Calculated properties

r2SCAN run on VAu4 (space group C2/m) finished: minimum first-shell distance around Au = 2.824 Å, distance from gold to the furthest atom in its first coordination sphere = 3.021 Å
r2SCAN run on delta-AuSn (space group P63/mmc), +2% uniaxial strain along [1-100] (remark: doubtful: the k-mesh, or the interpolation on it, may be too coarse) finished: minimum first-shell distance around Au = 2.787 Å